{"compound": "Mo2As2O(0001) surface", "space_group": "R-3m", "system": "6.3 Å film", "method": "PET-OMat-S (machine-learned potential)", "surface formation energy [J m-2]": 0.53}
{"compound": "Ge2BiSbTe5", "space_group": "Cm", "system": "(010) surface, 12.1 Å film", "method": "PET-MAD-S 1.6 (machine-learned potential)", "surface formation energy [J m-2]": 0.09}